1. pristine NiAl(110), Cr atom (bonded to 6 C) of intact adsorbed Cr(CO)6, coverage 1.08 × 10¹⁴ cm⁻²: RPBE ΔSCF on r2SCAN+rVV10 geometries (remark: not checked against measurements; at best metastable, as a reacted form is lower; less sure for a transition metal in a compound) core-level Cr 2p3/2 binding-energy shift (relative to Cr bonded to 6 C in gaseous Cr(CO)6, after adding the adsorbate-free surface's work function) -2.01 eV